r²SCAN predicts that Ba2HgAsSb (space group No. 11) has a calculated band gap of 0.47 eV.